DFT results

Q: What does r²SCAN give for Ti on Ga's site near the interface of amorphous HfO2 on amorphous InGa3Zn2O8 (3.0 Å into the amorphous InGa3Zn2O8 from interface 1) (remark: one site in one model; shallow levels aren't counted)?
A: The stable charge state across the a-InGa$_{3}$Zn$_{2}$O$_{8}$ band gap is 1 e.

Q: What does ωB97M-V/SMD//B3LYP-D4 give for the second transition state in the aqueous oxidation of the Ge-Ge bond of Ge(GeH3)(OH)2-GeH3 (a cluster model of germanium) by HOCl (3 further explicit waters, etchant at 1 mol/L, multistep oxidation; at this point: Ge-O forms, Ge-Ge breaks and O-Cl breaks)?
A: The WBI of the Ge–Ge bond to the leaving group is 0.62, the IAO charge on the central Ge atom is 1.02 e and the IAO charge on the leaving Ge is 0.36 e.

Task: estimate the r²SCAN result for an O vacancy near the interface of amorphous HfO2 on amorphous In3GaZn2O8 (2.8 Å into the amorphous In3GaZn2O8 from interface 2, at a site bonded to 3 In + 1 Zn, Fermi level at the VBM of amorphous In3GaZn2O8, against O2 molecules) (remark: one site in one model; not checked against measurements).
Answer: E$_{form}$(q = +1) 2.88 eV and E$_{form}$(q = 0) 4.20 eV

Task: estimate the LDA + Kubo-Greenwood on PBEsol geometries result for randomly located carbon interstitial defects (C_i) in nickel monosilicide (space group Pnma) (3.1 for every 100 sites of the host lattice, starting from the site picked by a DFT search, stationary atoms, mean over transport directions) (remark: not checked against measurements; the interstitials may not be on their most stable site; another site could change it twofold or more).
Answer: ρ$_{0}$ 72.0 μΩ-cm and residual resistivity per unit defect concentration 23 μΩ cm per % of sites

Q: What does RPBE//r2SCAN+rVV10 give for the etch step H2O2(g) → H2O (near the surface, with no covalent bond to it) + O (on its neighbour Si and the site's own Si), with the surface's Si-Si (the named bond) parted (the first reaction of H2O2 near the Si-Si back bond of (*Si)2SiF2; once the site has reacted with 1 HF) on Si(111) whose top-layer Si atoms each carry one H (1.15 nm² slab cell) (remark: not checked against measurements)?
A: The reactant adsorption energy before reaction (negative means binding) is 0.05 eV and the reaction energy ΔE$_{r}$ from the isolated reactants to the product is -4.36 eV.

Q: What does binary-encounter-Bethe (BEB) theory on Hartree-Fock orbitals with an ωB97M-V threshold give for gaseous NHCl (name: chlorohydridonitrogen) (remark: not checked against measurements)?
A: The maximum total electron ionization cross section σ$_{max}$ is 5.08 Å² and the electron impact energy at maximum σ$_{ion}$ is 78 eV.

Task: estimate the r2SCAN+rVV10 result for 1L MoS$_{2}$, adsorbed hydrogen at an areal density of 2.9 atoms/nm² (1.40 nm² slab cell).
Answer: vacuum potential energy step change from the unmodified surface, relative to the deep-slab potential -0.13 eV

Q: What does ωB97M-V/SMD//B3LYP-D4 with no outer waters give for the [Pb(C$_{3}$H$_{4}$N$_{2}$)(OH)(H$_{2}$O)$_{2}$]⁺ cation in water (distorted seesaw, singlet, ligand bound by 1 ring N, protonated at ring N; ligand, in any protonation state: pyrazole)?
A: The energy of the highest occupied molecular orbital is -9.745 eV, the lowest virtual orbital energy ε$_{L}$ (possibly a diffuse state) is 0.679 eV, the solvation energy ΔE$_{solv}$ in implicit solvent is -295.4 kJ/mol and the dipole moment (origin at the center of mass) is 5.61 D.

Task: estimate the r2SCAN+rVV10 result for HfCl4 adsorbed on a full inhibitor layer of ethanol (bound by EtOH → C2H5O* + ½ H2; 4.7 per nm²) on Cu(111) (clean surface) (in-plane cell area 1.48 nm²) (remark: not checked against measurements).
Answer: molecular ΔE$_{ads}$ (negative for binding) -0.37 eV

Task: estimate the HISS result for a V_Si defect in the near-interface region of SiO$_{2}$-on-Si$_{0.75}$Ge$_{0.25}$(001) with Si$_{0.75}$Ge$_{0.25}$ pseudomorphically strained to Si (4.8 Å into Si$_{0.75}$Ge$_{0.25}$ from interface 2, local environment 1 Ge + 3 Si) (remark: one site in one model; a nearby site is lower; a lower state of another sort isn't counted; includes a wider rearrangement of the stack; the same calculation in HSE06 missed its lab check).
Answer: disproportionation energy U_eff for 2 D^q → D^(q+1) + D^(q−1), q = -1 0.60 eV

Task: estimate the optB88-vdW//rev-vdW-DF2 result for N_ad on the Al/Sc-terminated (111) facet of Al$_{3}$Sc (remark: the same calculation in rev-vdW-DF2 missed its lab check).
Answer: formation energy with NH$_{3}$(g) and H$_{2}$(g) as reference states -0.56 eV

Task: estimate the HSE06 result for P_Se substitutional impurity in free-standing monolayer SnSe with a puckered honeycomb lattice (remark: depends on the cell's size; such values missed their lab check).
Answer: E(+1/0) - E$_{VBM}$ 0.25 eV, E$_{CBM}$ - E(+1/0) 1.35 eV and Fermi-level position of the +1/0 charge-state transition, with the vacuum level as zero -4.52 eV

Task: estimate the PBE0-D3(BJ)//ωB97X-D3(BJ) result for dissociative electron attachment to gas-phase GeH(OH)$_{2}$ forming OH⁻ and GeH(OH) (remark: not checked against measurements).
Answer: minimum energy thermochemically required for the reaction at 0 K 1.18 eV

Q: What does r2SCAN+rVV10 give for NH$_{3}$/Cu$_{2}$O(111), clean surface (intact molecule, surface coverage 0.81 nm^-2)?
A: The deformation energy of the substrate is 0.41 eV, the adsorbate deformation energy is 0.01 eV, the interaction energy (E$_{int}$) of the distorted fragments, adsorbate and surface is -2.03 eV, the nonlocal vdW term of the adsorption energy is -0.14 eV, the adsorption-induced change in zero-point energy is 0.12 eV and the ω$_{max}$ of the adsorbate (harmonic) is 3531 cm^-1.

Task: estimate the LAK on r2SCAN geometries result for a metal with a share of the trapped electrons at an O vacancy (charge 0) in In-Ga-Zn oxide (amorphous, 5:1:3 metal atomic ratio) (remark: such values missed their lab check, which had only other elements; a learned potential made the glass; some sites may ionize in a larger cell; some sites aren't minima in HSE06).
Answer: ¹¹⁵In C_Q magnitude (mean of the 6 sites with 5 O neighbors) 179 MHz

Task: estimate the r2SCAN-D4//ωB97X-D3(BJ) result for the gas-phase dissociative ionization e⁻ + SnH2(NMe2)2 → SnH(NMe2)2⁺ + H + 2 e⁻ (remark: not checked against measurements).
Answer: minimum energy thermochemically required for the reaction at 0 K 9.17 eV

Task: estimate the CCSD(T)//PBE0-D3(BJ) result for the gas-phase reaction PdMe2(PMe3)2 → PdMe2(PMe3) + PMe3 (remark: not checked against measurements).
Answer: bond-breaking enthalpy at 298 K 147.3 kJ/mol

Task: estimate the LAK on r2SCAN geometries result for an O atom (bonded to 2 Ga and 2 Zn; 3.56 Å from the defect) at interstitial H (charge +1; as a hydroxyl; nearest metals Ga at 2.4 Å, Zn at 2.5 Å, Zn at 2.6 Å, In at 2.9 Å and Zn at 2.9 Å) in melt-quenched amorphous InGaZnO$_{4}$ (quench rate 270 K/ps) (remark: such values missed their lab check; a learned potential made the glass; includes a lasting rearrangement of the glass).
Answer: ¹⁷O quadrupole coupling constant (C_Q) -4.21 MHz

Q: What does HSE06 give for Ni on Mo's site in free-standing monolayer 2H-MoTe2 (remark: a hybrid suits the metal reservoir poorly; a lower bound, as the guest's own compounds aren't counted; not checked against measurements)?
A: The formation energy in charge state 0, Mo-rich conditions, with Ni in equilibrium with fcc Ni is 2.30 eV and the formation energy in charge state 0, Te-rich conditions, with Ni in equilibrium with fcc Ni is 1.30 eV.

Q: What does ωB97M-V/SMD//B3LYP-D4 give for Si–O bond cleavage in Si(OSiH$_{3}$)F$_{2}$-OSiH$_{3}$ (SiO$_{2}$ cluster model) by acetic acid in aqueous solution (extra explicit waters: 3, etchant: 1 M, mechanism: associative) (remark: this method missed its lab check; the change with temperature is unreliable)?
A: The largest free energy barrier at 80 °C measured from the reactants or any preceding minimum is 88.2 kJ/mol and the log10 of the reaction rate per bond in 1/s from the Eyring equation at 80 °C with 1 M etchant is -0.2.

Task: estimate the PBE0-D3(BJ)/SMD//B3LYP-D4 result for the aqueous-phase reaction SiH$_{2}$(OH)-Si(SiH$_{3}$)(GeH$_{3}$)$_{2}$ + HF$_{2}$⁻ (Si–Si cleavage, SiGe cluster model) (extra explicit waters: 3, etchant: 1 M, mechanism: associative) (remark: this method missed its lab check).
Answer: largest free energy barrier at 25 °C measured from the reactants or any preceding minimum 52.5 kJ/mol and log10 of the reaction rate per bond in 1/s from the Eyring equation at 25 °C with 1 M etchant 3.6

Task: estimate the r2SCAN+rVV10//rev-vdW-DF2 result for tantalum dihydride (space group Fm$\bar{3}$m) (remark: not checked against measurements).
Answer: formation enthalpy -0.13 eV per atom

Task: estimate the r2SCAN on r2SCAN+rVV10 geometries result for the adsorbed product of the step O-MoCl4* + BEt3 → O-MoEtCl3* + BEt2Cl (earlier: MoCl5 binds at O-H and loses Cl as HCl) on α-cristobalite SiO2(101) with 4.9 single silanols per nm² (coverage 0.61 per nm²) (remark: the product may have lower forms).
Answer: ΔE$_{vac}$ relative to the adsorbate-free surface -0.11 eV

Task: estimate the r2SCAN+rVV10 result for MeSH adsorbed on bare Ge(100), with buckled dimers (p(2×2)) (intact molecule, surface coverage 0.78 nm^-2) (remark: this method missed its lab check).
Answer: adsorption energy, negative when adsorption is favourable -1.11 eV

Q: What does PBE0-D3(BJ)//ωB97X-D3(BJ) give for the precursor complex of the gas-phase MoO$_{2}$Br$_{2}$ + HOSiH$_{2}$OSiH$_{2}$OH reaction yielding MoO(OSiH$_{2}$OSiH$_{2}$OH)(OH)Br$_{2}$ (singlet; second reactant: a molecular model of a pair of neighbouring silanols; surface modeled: silica) (remark: not checked against measurements)?
A: The enthalpy change from the free reactants at 298 K is -44.4 kJ/mol.

Q: What does r2SCAN+rVV10 give for In-doped wurtzite GaN with In on 16.7% of cation sites ((0001) epitaxial film, -2% biaxial strain, alloy modeled by one Ga$_{40}$In$_{8}$N$_{48}$ SQS) (remark: not checked against measurements)?
A: The electromechanical coupling coefficient k_t² is 1.1 %.

Task: estimate the PBEsol + a wind-force scattering model result for the jump of one host Si atom into a neighboring Si vacancy in LuSi (space group Cmcm) (2.47 Å jump with fractional vector 0, 0.16, -0.5) (remark: the same calculation in r2SCAN missed its lab check; its sign is often wrong in transition metals).
Answer: K (= Z*$_{w}$·ρ, j ∥ jump direction, negative along the electron flow) 70 μΩ-cm

Task: estimate the r2SCAN-D4//ωB97X-D3(BJ) result for cleavage of the SiCl$_{2}$–I bond in gas-phase SiCl$_{2}$I (remark: not checked against measurements).
Answer: bond dissociation energy at 0 K 1.70 eV

Q: What does B2GP-PLYP-D3(BJ)//ωB97X-D3(BJ) give for the gas-phase dissociative ionization e⁻ + NiF(dmamp) → NiF⁺ + dmamp + 2 e⁻ (dmamp: 1-dimethylamino-2-methyl-2-propoxo) (remark: not checked against measurements)?
A: The minimum energy thermochemically required for the reaction at 0 K is 14.01 eV.

Q: What does r2SCAN+rVV10 give for a surface Mo atom (bonded to 10 Mo, and to 3 C and Pt of the adsorbate; 0.2 Å above the adsorbate-free surface's top heavy atom) beside the adsorbed product of the step Pt(MeCp)Me3 → Pt(MeCp)Me2* + Me* on bare Mo(110) (coverage 0.89 per nm²) (remark: the product may have lower forms)?
A: The d$_{min}$(Mo–Mo) is 2.74 angstrom, the maximum bond distance r$_{max}$(Mo–Mo) is 3.20 angstrom, the shortest Mo–C_ads bond distance is 2.21 angstrom, the largest Mo(surface)–C(adsorbate) bond distance is 2.39 angstrom and the distance from surface Mo to the bonded Pt atom of the adsorbate is 2.74 angstrom.

Q: What does HISS give for a Si dangling bond (backed by one Ge, one O and one Si) with added OH near the interface of HfO2/SiO2 on Si0.5Ge0.5(001) strained to Si (0.6 Å into the Si0.5Ge0.5 from interface 1, the upper (001) face of Si0.5Ge0.5 against SiO2) (remark: one site in one model; shallow levels aren't counted; a lower structure may be missing)?
A: The thermodynamically stable charge state for all Fermi levels in the Si$_{0.5}$Ge$_{0.5}$ gap is 0.00 e.

Q: What does LAK on r2SCAN geometries give for an O atom (bonded to 2 In and 1 Zn at 1.98 to 2.09 Å) in indium zinc oxide (amorphous, 1 In per 1 Zn) (sample 2, generated by quenching, no defect introduced) (remark: such values missed their lab check; a learned potential made the glass)?
A: The ¹⁷O quadrupole coupling constant (C_Q) is 4.80 MHz.